Computed values

[r²SCAN+rVV10] Y7InO12 [Pm]: computed band-gap energy = 3.04 eV
[rVV10] Zr₃HfCl₈ [R3m]: computed band-gap energy = 0.79 eV